GGA-PBEsol predicts that Bi$_2$Si$_2$O$_7$ (No. 12) has a mean electron effective mass of 0.72 m_e.

GAM gives the lead tin telluride Pb$_3$SnTe$_4$ (No. 12) (remark: doubtful) a mean electron effective mass of 0.15 m_e.

r2SCAN+D3(BJ)-ATM predicts that the cesium rubidium magnesium chloride CsRbMg$_2$Cl$_6$ (No. 225) has a mean electron effective mass of 0.38 m_e.

GGA-PBEsol predicts that the scandium indium aluminum nitride Sc$_4$In$_2$AlN$_7$ (No. 160) has a mean electron effective mass of 0.47 m_e.